DFT results

According to PBEsol+DMFT, NaMnPO5 (P-1) (+1.5% shear strain between [001] and [010]) has a long-time d-shell moment in the paramagnet (maximum over sites) of 2.884 μB and a largest unscreened (instantaneous) d-shell local moment of 3.083 μB.
According to DFT-PBEsol, tetragonal CoCu2Ca2O2S2 (I4/mmm) (on the lattice of Sr2Cu2CoO2S2) has a mean density of states in a window of roughly ±0.2 eV centred on E_F of 0.501 states/eV per atom, a spin polarization near the Fermi level of -69.90 % and a maximum local spin moment of 1.623 μB.
According to DFT-r2SCAN, tetragonal iron gallium nitride (Fe6Ga2N) (P4/mmm) has a mean density of states in a window of roughly ±0.2 eV centred on E_F of 0.514 states/eV per atom, a spin polarization near the Fermi level of -47.08 % and a maximum local spin moment of 2.703 μB.
According to AM05, rhombohedral magnesium tin arsenide (MgSn2As2) (R-3m) has a calculated E_g of 0.00 eV.
According to WC, hexagonal hafnium telluride (HfTe2) (P63mc) (+0.8% biaxial strain in the (0001) plane) has a mean density of states in a window of roughly ±0.2 eV centred on E_F of 0.269 states/eV per atom.
According to SevenNet-l3i5 (machine-learned potential), orthorhombic Zr2SrBa3S4Te4 (Amm2) has a heat of formation of -1.73 eV/atom.
According to DFT-r2SCAN, tetragonal intermetallic CrPt6Cu (P4/mmm) (P4/mmm order with 33% unlike pairs) has a total magnetic moment per atom of 0.30 μ_B/atom.
At the DFT-HSE06 level, trigonal intermetallic Co2Ga2Sn (P-3m1) shows a bulk modulus B of 148 GPa.